Calculated properties

r2SCAN+rVV10 run on zinc-blende InAs [F-43m] finished: theoretical density = 5.60 g/cm³, energy relative to the most stable decomposition products = -274 meV atom⁻¹, atomisation energy per atom = 3.21 eV/atom [observed: density = 5.667 g/cm³ (cubic, 300 K), cohesive energy = 2.82 eV per atom (enthalpy of atomisation)]
DFT-r2SCAN run on La4C5 [Pbam] finished: theoretical density = 5.73 g/cm³, energy relative to the most stable decomposition products = 4 meV atom⁻¹, atomisation energy per atom = 6.28 eV/atom, density of states at the Fermi energy = 0.46 per eV per atom
SCAN run on monoclinic Al₁₄BeC₁₂Si [Cm] finished: theoretical density = 3.00 g/cm³
DFT-r2SCAN run on hexagonal tantalum diboride finished: theoretical density = 12.30 g/cm³, energy relative to the most stable decomposition products = 66 meV atom⁻¹, atomisation energy per atom = 7.42 eV/atom, density of states at the Fermi energy = 0.32 per eV per atom [observed: density = 12.54 g/cm³, cohesive energy = 7.37 eV per atom (hexagonal, atomization energy from thermochemical data at 298 K)]
DFT-r2SCAN run on monoclinic Ge₂O₆Ti [C2/c] finished: theoretical density = 4.15 g/cm³, energy relative to the most stable decomposition products = 51 meV atom⁻¹, atomisation energy per atom = 5.55 eV/atom
DFT-PBEsol run on Zr3Ge2C2 [R-3m] finished: theoretical density = 6.61 g/cm³, energy relative to the most stable decomposition products = 126 meV atom⁻¹, density of states at the Fermi energy = 0.23 per eV per atom
DFT-r2SCAN run on Ba2Ce4Ru11 [P-3m1] finished: theoretical density = 9.31 g/cm³, atomisation energy per atom = 5.30 eV/atom, density of states at the Fermi energy = 0.852 per eV per atom
r2SCAN+U run on orthorhombic H₂O₆V₂Zn [Pnma] finished: theoretical density = 4.26 g/cm³, energy relative to the most stable decomposition products = 17 meV atom⁻¹
r2SCAN+U+rVV10 run on tetragonal Ca₅Ni₄O₂₄V₆ [I4₁22] finished: theoretical density = 4.01 g/cm³, energy relative to the most stable decomposition products = -15 meV atom⁻¹
DFT-r2SCAN run on monoclinic ordered In₀.₂₅Al₀.₇₅N [Cm] finished: theoretical density = 4.50 g/cm³, energy relative to the most stable decomposition products = 85 meV atom⁻¹, atomisation energy per atom = 5.20 eV/atom
DFT-PBEsol run on hexagonal AsC₄HfNb₂Ti₂ [P6₃/mmc] finished: theoretical density = 8.09 g/cm³, energy relative to the most stable decomposition products = -8 meV atom⁻¹, density of states at the Fermi energy = 0.43 per eV per atom
r2SCAN+rVV10 run on tetragonal Cu₉Ga₂IrPt₄ [I4/mmm] finished: theoretical density = 13.61 g/cm³, energy relative to the most stable decomposition products = 71 meV atom⁻¹, atomisation energy per atom = 4.92 eV/atom, density of states at the Fermi energy = 0.40 per eV per atom
r2SCAN+rVV10 run on cubic AsSe₃Tb₃ [I4₁32] finished: theoretical density = 6.77 g/cm³
r2SCAN+rVV10 run on monoclinic As₂₄MgSi₂₀ [C2/m] finished: theoretical density = 3.91 g/cm³, energy relative to the most stable decomposition products = 32 meV atom⁻¹, atomisation energy per atom = 3.92 eV/atom
DFT-r2SCAN run on monoclinic Co₃Mo₃NiSi₄Ti [Pm] finished: theoretical density = 7.82 g/cm³, energy relative to the most stable decomposition products = 15 meV atom⁻¹, atomisation energy per atom = 5.44 eV/atom, density of states at the Fermi energy = 0.60 per eV per atom
DFT-r2SCAN run on tetragonal HfN₃Ta [I4/m], spin-unpolarized finished: theoretical density = 9.67 g/cm³, atomisation energy per atom = 7.17 eV/atom
DFT-r2SCAN run on triclinic Fe₅H₃₀Mg₆Mn₃V [P1] finished: theoretical density = 3.50 g/cm³, energy relative to the most stable decomposition products = 23 meV atom⁻¹, atomisation energy per atom = 2.84 eV/atom
r2SCAN+U run on rhombohedral F₃Fe₇O₉ [R3] finished: theoretical density = 4.89 g/cm³, energy relative to the most stable decomposition products = 63 meV atom⁻¹
r2SCAN+rVV10 run on tetragonal AsMg₆N₂P [I4̄2m] finished: theoretical density = 3.19 g/cm³, energy relative to the most stable decomposition products = 2 meV atom⁻¹, atomisation energy per atom = 3.63 eV/atom
DFT-r2SCAN run on tetragonal ordered MnNi₂In₀.₅Ga₀.₅ [P4/mmm] finished: theoretical density = 8.57 g/cm³, atomisation energy per atom = 4.09 eV/atom, density of states at the Fermi energy = 0.407 per eV per atom
r2SCAN+rVV10 run on trirutile-type magnesium bismuthate finished: theoretical density = 7.88 g/cm³, energy relative to the most stable decomposition products = 13 meV atom⁻¹, atomisation energy per atom = 4.12 eV/atom
DFT-r2SCAN run on CoPd2 [P4/nmm] finished: theoretical density = 11.00 g/cm³, energy relative to the most stable decomposition products = 24 meV atom⁻¹, atomisation energy per atom = 4.31 eV/atom, density of states at the Fermi energy = 0.97 per eV per atom
DFT-r2SCAN run on Co2Pt5Cu2 [P-3m1] finished: theoretical density = 16.40 g/cm³, energy relative to the most stable decomposition products = 61 meV atom⁻¹, atomisation energy per atom = 5.18 eV/atom, density of states at the Fermi energy = 0.65 per eV per atom
r2SCAN+U run on CeNi16Si7O32 [P-43m] finished: theoretical density = 5.47 g/cm³, energy relative to the most stable decomposition products = 28 meV atom⁻¹
r2SCAN+rVV10 run on triclinic Hg₁₀PbRuS₈Se₄ [P1] finished: theoretical density = 8.44 g/cm³, energy relative to the most stable decomposition products = 127 meV atom⁻¹, atomisation energy per atom = 2.40 eV/atom
DFT-r2SCAN run on rhombohedral C₁₈Nb₁₃Yb₆ [R3̄] finished: theoretical density = 8.93 g/cm³, energy relative to the most stable decomposition products = 15 meV atom⁻¹, atomisation energy per atom = 6.84 eV/atom, density of states at the Fermi energy = 0.32 per eV per atom
DFT-r2SCAN run on rhombohedral HfRu₄Sc₂Ta [R3̄m] finished: theoretical density = 10.94 g/cm³, energy relative to the most stable decomposition products = -5 meV atom⁻¹, atomisation energy per atom = 6.68 eV/atom, density of states at the Fermi energy = 0.26 per eV per atom
DFT-r2SCAN run on rhombohedral C₃O₂W₄ [R3̄m] finished: theoretical density = 13.52 g/cm³, energy relative to the most stable decomposition products = 16 meV atom⁻¹, atomisation energy per atom = 7.51 eV/atom, density of states at the Fermi energy = 0.09 per eV per atom
r2SCAN+U run on CrTaO4 [I41md] finished: theoretical density = 7.54 g/cm³, energy relative to the most stable decomposition products = -21 meV atom⁻¹
DFT-r2SCAN run on Ac3InN [Pm-3m] finished: theoretical density = 8.74 g/cm³, energy relative to the most stable decomposition products = -81 meV atom⁻¹, atomisation energy per atom = 4.40 eV/atom, density of states at the Fermi energy = 0.39 per eV per atom
DFT-r2SCAN run on PbLu2S4 [Fd-3m] finished: theoretical density = 6.03 g/cm³, energy relative to the most stable decomposition products = 48 meV atom⁻¹, atomisation energy per atom = 5.12 eV/atom [observed: PbLu2S4 (phase not stated): density = 6.964 g/cm³ (orthorhombic, X-ray density)]
DFT-r2SCAN run on CdAl8B14 [P-6m2] finished: theoretical density = 3.68 g/cm³, energy relative to the most stable decomposition products = 46 meV atom⁻¹, atomisation energy per atom = 5.08 eV/atom, density of states at the Fermi energy = 0.14 per eV per atom